First-principles data

Compound & System & Theory & Remark & Upward displacement of the departing fragment at t = 100.3 fs [Å] & Upward displacement of the departing fragment at t = 121.3 fs [Å] & Upward displacement of the departing fragment at t = 145.3 fs [Å] & Upward displacement of the departing fragment at t = 173.8 fs [Å] & Upward displacement of the departing fragment at t = 200.8 fs [Å] & Upward displacement of the departing fragment at t = 229.3 fs [Å] \\
\hline
monoclinic HfO2(-111) with a hydroxylated surface of 2.3 μ1-OH and 2.3 bridging OH per nm², in which 3.1 OH per nm² were replaced by F & recoil ejection of HfF from the surface, outward-normal kick to the whole HfF group incl. shared ligands, 6 Hf-O and 1 F-Hf bonds to the surface, Hf 2.66 Å below the highest atom, 1.31 nm² cell, 0 K, one trajectory, 22.49 eV recoil, departing fragment = kicked atoms plus ligands that stayed on them, minus any that broke away & r²SCAN molecular dynamics & may be off, as the trajectory didn't conserve energy well & 3.53 & 4.03 & 4.52 & 5.02 & 5.51 & 6.02 \\